1. NbTiGe<sub>2</sub> in Cmmm, #65: DFT (PBE) D(E) averaged from about 0.2 eV below to about 0.2 eV above E<sub>F</sub> 0.564 states/eV per atom